Calculated properties

transition-state theory on optB88-vdW//r2SCAN+rVV10 predicts that the reaction CoCp2 → C10H9Co* + H* (by C-H scission; CoCp2 = bis(cyclopentadienyl)cobalt) at a full inhibitor layer of acetylacetone (enol) (bound by Hacac → C5H7O2* + ½ H2; 2.7 per nm²) on clean (111) facet of Cu (A = 1.48 nm², P = 10 Pa) (remark: not checked against measurements; the inhibitors move aside, over an unknown barrier; with estimated vibrations) has an Arrhenius activation energy Ea with the adsorbed state as initial state, T = 250 °C of 1.68 eV, a decadic logarithm of the rate coefficient in s⁻¹ for reaction out of the adsorbed state at 250 °C of -5.0, a log10 of the reverse rate constant in s⁻¹ at 250 °C of 3.9 and a log10 γ (γ = reaction probability per collision) at 250 °C of -13.8. transition-state theory on rev-vdW-DF2//r2SCAN+rVV10 predicts that the reaction W(CO)6 → W(CO)5* + CO at a full inhibitor layer of (dimethylamino)trimethylsilane (bound by SiMe3(NMe2) + H* → SiC3H9* + C2H7N; 2.8 per nm²), less one molecule per cell, on a-SiO₂ with a surface OH coverage of 4.1 per nm² (A = 1.45 nm², P = 10 Pa) (remark: not checked against measurements; one patch of a glass that a learned potential made; the slab has a lower form; with estimated vibrations) has an Arrhenius activation energy Ea with the adsorbed state as initial state, T = 250 °C of 1.69 eV, a decadic logarithm of the rate coefficient in s⁻¹ for reaction out of the adsorbed state at 250 °C of -4.2, a log10 of the reverse rate constant in s⁻¹ at 250 °C of 8.5 and a log10 γ (γ = reaction probability per collision) at 250 °C of -16.9. transition-state theory on optB88-vdW//r2SCAN+rVV10 predicts that the reaction O-H* + MoCp2H2 → O-MoH2(C5H5)* + CpH (with that O pulled off the surface; MoCp2H2 = bis(cyclopentadienyl)dihydridomolybdenum) on Cu2O(100) with 5.6 bridging OH per nm² (a model of copper's native oxide) (1.43 nm² cell, gas at 10 Pa) (remark: r2SCAN+rVV10 missed its lab check on sticking probabilities; with estimated vibrations) has an Arrhenius activation energy Ea with the adsorbed state as initial state, T = 250 °C of 1.83 eV, a decadic logarithm of the rate coefficient in s⁻¹ for reaction out of the adsorbed state at 250 °C of -5.5 and a log10 γ (γ = reaction probability per collision) at 250 °C of -13.5. transition-state theory on rev-vdW-DF2//r2SCAN+rVV10 predicts that the reaction O-H* + Hf(NMe2)4 → O-Hf(NMe2)3* + HNMe2 (Hf(NMe2)4 = tetrakis(dimethylamido)hafnium) at a full inhibitor layer of butanethiol (bound by BuSH + OH* → C4H9S* + H2O; 3.0 per nm²), less one molecule per cell, on hydroxylated monoclinic ZrO₂(1̄11) with 4.5 bridging OH nm⁻² (A = 1.33 nm², P = 10 Pa) (remark: not checked against measurements; an unconfirmed saddle; with estimated vibrations) has an Arrhenius activation energy Ea with the adsorbed state as initial state, T = 250 °C of 0.74 eV, a decadic logarithm of the rate coefficient in s⁻¹ for reaction out of the adsorbed state at 250 °C of 6.0, a log10 of the reverse rate constant in s⁻¹ at 250 °C of 9.7 and a log10 γ (γ = reaction probability per collision) at 250 °C of -9.6. transition-state theory on optB88-vdW//r2SCAN+rVV10 predicts that the reaction [C2H5O]* + MoOCl4 → Cl* + [C2H5O]MoOCl3 at a full inhibitor layer of ethanol (bound by EtOH + OH* → C2H5O* + H2O; 5.4 per nm²), less one molecule per cell, on amorphous Al2O3 with 7.2 OH per nm² (1.11 nm² cell, gas at 10 Pa) (remark: not checked against measurements; an unconfirmed saddle; one patch of a glass that a learned potential made; the slab has a lower form; with estimated vibrations) has an Arrhenius activation energy Ea with the adsorbed state as initial state, T = 400 °C of 0.61 eV, a decadic logarithm of the rate coefficient in s⁻¹ for reaction out of the adsorbed state at 400 °C of 8.6 and a log10 γ (γ = reaction probability per collision) at 400 °C of -2.8. transition-state theory on r2SCAN+rVV10 gives the reaction C3H9Si* + H2O → C3H10Si + OH* at a full inhibitor layer of chlorotrimethylsilane (bound by SiMe3Cl → SiC3H9* + Cl*; 2.0 per nm²) on bare W(110) (1.48 nm² cell, gas at 10 Pa) (remark: this method missed its lab check on layers' densities and losses; includes a rearrangement of the surface; the products lie above the transition state) an Arrhenius activation energy Ea with the adsorbed state as initial state, T = 250 °C of 0.23 eV, a log10 of the first-order pre-exponential factor for reaction of the adsorbed species in s⁻¹ at 250 °C of 12.6 and a decadic logarithm of the rate coefficient in s⁻¹ for reaction out of the adsorbed state at 250 °C of 10.4. transition-state theory on r2SCAN+rVV10 predicts that the reaction HfCl4 → HfCl3* + Cl* at a full inhibitor layer of trimethoxy(propyl)silane (bound by Si(nPr)(OMe)3 → SiC6H15O3* + ½ H2; 1.9 per nm²), less one molecule per cell, on clean (0001) facet of Ru (A = 1.57 nm², P = 10 Pa) (remark: not checked against measurements; with estimated vibrations) has an Arrhenius activation energy Ea with the adsorbed state as initial state, T = 250 °C of 0.35 eV, a log10 of the first-order pre-exponential factor for reaction of the adsorbed species in s⁻¹ at 250 °C of 13.1, a decadic logarithm of the rate coefficient in s⁻¹ for reaction out of the adsorbed state at 250 °C of 9.7, a log10 of the reverse rate constant in s⁻¹ at 250 °C of 11.9 and a log10 of the site-normalized forward reaction rate in s⁻¹ at 250 °C, treating the reaction as irreversible of 4.1. transition-state theory on r2SCAN+rVV10 predicts that the reaction OH* + BuSH → SBu* + H2O (BuSH = butanethiol) on TiN(111), with a full layer of O in the places of the next N, and H on one O in three (0.93 nm² cell, gas at 10 Pa) (remark: this method missed its lab check on sticking probabilities) has an Arrhenius activation energy Ea with the adsorbed state as initial state, T = 250 °C of 3.00 eV, a log10 of the first-order pre-exponential factor for reaction of the adsorbed species in s⁻¹ at 250 °C of 12.2, a decadic logarithm of the rate coefficient in s⁻¹ for reaction out of the adsorbed state at 250 °C of -16.8, a log10 of the reverse rate constant in s⁻¹ at 250 °C of -9.1 and a log10 γ (γ = reaction probability per collision) at 250 °C of -27.1. transition-state theory on optB88-vdW//r2SCAN+rVV10 gives the reaction N-H* + HfCl4 → N-HfCl3* + HCl at a full inhibitor layer of 2,2,6,6-tetramethyl-3,5-heptanedione (enol) (bound by Hthd + NH2* → C11H19O2* + NH3; 1.7 per nm²), less one molecule per cell, on a-Si₃N₄ with 4.3 NH₂/nm² and 4.3 NH/nm² (A = 1.16 nm², P = 10 Pa) (remark: not checked against measurements; its edge-sharing tetrahedra may be unusually reactive; one patch of a glass that a learned potential made; the reference layer relaxed to a lower form; the slab has a lower form; with estimated vibrations) an Arrhenius activation energy Ea with the adsorbed state as initial state, T = 250 °C of 1.18 eV, a decadic logarithm of the rate coefficient in s⁻¹ for reaction out of the adsorbed state at 250 °C of 1.7, a log10 of the reverse rate constant in s⁻¹ at 250 °C of 10.0, an Arrhenius activation energy for desorption of the gaseous product at 250 °C of 0.43 eV, a log10 of the desorption rate constant of the gaseous product in s⁻¹ at 250 °C of 11.6 and a log10 γ (γ = reaction probability per collision) at 250 °C of 0.0. transition-state theory on ωB97M-V//r2SCAN+rVV10 gives the reaction O-H* + Hf(NMe2)4 → O-Hf(NMe2)3* + HNMe2 (Hf(NMe2)4 = tetrakis(dimethylamido)hafnium) at a full inhibitor layer of pivalic acid (bound by tBuCOOH + OH* → C5H9O2* + H2O; 3.3 per nm²) on amorphous HfO2 with 6.7 OH per nm² (1.19 nm² cell, gas at 10 Pa) (remark: not checked against measurements; a surface atom is drawn up, over an unknown barrier; an unconfirmed saddle; one patch of a glass that a learned potential made; with estimated vibrations) an Arrhenius activation energy Ea with the adsorbed state as initial state, T = 250 °C of 2.62 eV, a decadic logarithm of the rate coefficient in s⁻¹ for reaction out of the adsorbed state at 250 °C of -15.4, a log10 of the reverse rate constant in s⁻¹ at 250 °C of 5.8 and a log10 γ (γ = reaction probability per collision) at 250 °C of -28.6. transition-state theory on optB88-vdW//r2SCAN+rVV10 predicts that the reaction MoF6 → MoF5* + F* on OH-terminated wz-CoO(0001), 5.7 bridge-bonded OH per nm², a model for cobalt's native oxide (A = 1.40 nm², P = 10 Pa) (remark: r2SCAN+rVV10 missed its lab check on sticking probabilities; a higher saddle may lie on the way; a lower path may exist; includes a rearrangement of the surface; other bonds change too; the saddle may be that of another motion; this method nearly closes the oxide's gap) has an Arrhenius activation energy Ea with the adsorbed state as initial state, T = 250 °C of 0.31 eV and a decadic logarithm of the rate coefficient in s⁻¹ for reaction out of the adsorbed state at 250 °C of 10.1. transition-state theory on r2SCAN+rVV10 predicts that the reaction O-H* + MoCl5 → O-MoCl4* + HCl at a full inhibitor layer of acetic acid (bound by AcOH + OH* → C2H3O2* + H2O; 4.1 per nm²), less one molecule per cell, on a-TiO₂ with a surface OH coverage of 4.1 per nm² (A = 1.46 nm², P = 10 Pa) (remark: not checked against measurements; from a constrained structure, not a true saddle; one patch of a glass that a learned potential made; with estimated vibrations) has an Arrhenius activation energy Ea with the adsorbed state as initial state, T = 400 °C of 0.25 eV, a log10 of the first-order pre-exponential factor for reaction of the adsorbed species in s⁻¹ at 400 °C of 13.2, a decadic logarithm of the rate coefficient in s⁻¹ for reaction out of the adsorbed state at 400 °C of 11.3 and a log10 γ (γ = reaction probability per collision) at 400 °C of 0.0. transition-state theory on optB88-vdW//r2SCAN+rVV10 gives the reaction Ru(EtCp)2 → C14H17Ru* + H* (by C-H scission; Ru(EtCp)2 = bis(ethylcyclopentadienyl)ruthenium) at a full inhibitor layer of ethanol (bound by EtOH → C2H5O* + ½ H2; 5.9 per nm²) on clean (110) facet of Mo (A = 1.54 nm², P = 10 Pa) (remark: not checked against measurements; an unconfirmed saddle; with estimated vibrations) an Arrhenius activation energy Ea with the adsorbed state as initial state, T = 250 °C of 1.19 eV, a decadic logarithm of the rate coefficient in s⁻¹ for reaction out of the adsorbed state at 250 °C of 1.4, a log10 of the reverse rate constant in s⁻¹ at 250 °C of 4.0 and a log10 γ (γ = reaction probability per collision) at 250 °C of -9.8. transition-state theory on optB88-vdW//r2SCAN+rVV10 gives the reaction Ru(dmbd)(CO)3 → Ru(dmbd)(CO)2* + CO (Ru(dmbd)(CO)3 = tricarbonyl(2,3-dimethylbutadiene)ruthenium) on Si(100)-(2×1), with one H on each dimer atom (1.18 nm² cell, gas at 10 Pa) (remark: r2SCAN+rVV10 missed its lab check on sticking probabilities; with estimated vibrations) an Arrhenius activation energy Ea with the adsorbed state as initial state, T = 250 °C of 1.56 eV, a decadic logarithm of the rate coefficient in s⁻¹ for reaction out of the adsorbed state at 250 °C of -1.1, a log10 of the reverse rate constant in s⁻¹ at 250 °C of 5.5 and a log10 γ (γ = reaction probability per collision) at 250 °C of -13.0. transition-state theory on HSE06-D3(BJ)//r2SCAN+rVV10 predicts that the reaction Ge-H* + GeCl4 → Ge-Cl* + GeHCl3 on germanium (100) surface, 2×1 dimer reconstruction, with one hydrogen atom on each dimer atom (A = 1.28 nm², P = 10 Pa) (remark: r2SCAN+rVV10 missed its lab check on sticking probabilities; with estimated vibrations) has an Arrhenius activation energy Ea with the adsorbed state as initial state, T = 250 °C of 1.18 eV, a decadic logarithm of the rate coefficient in s⁻¹ for reaction out of the adsorbed state at 250 °C of 1.1, a log10 of the reverse rate constant in s⁻¹ at 250 °C of -1.2 and a log10 γ (γ = reaction probability per collision) at 250 °C of -10.6. transition-state theory on optB88-vdW//r2SCAN+rVV10 predicts that the reaction [C4H9S]* + MoO2Cl2 → Cl* + [C4H9S]MoO2Cl at a full inhibitor layer of butanethiol (bound by BuSH → C4H9S* + ½ H2; 6.1 per nm²) on clean (0001) facet of Co (A = 1.47 nm², P = 10 Pa) (remark: not checked against measurements; from a constrained structure, not a true saddle; the top may be a constrained point on the way into the layer; with estimated vibrations) has an Arrhenius activation energy Ea with the adsorbed state as initial state, T = 400 °C of 2.75 eV, a decadic logarithm of the rate coefficient in s⁻¹ for reaction out of the adsorbed state at 400 °C of -8.5, a log10 of the reverse rate constant in s⁻¹ at 400 °C of 3.7 and a log10 γ (γ = reaction probability per collision) at 400 °C of -21.7.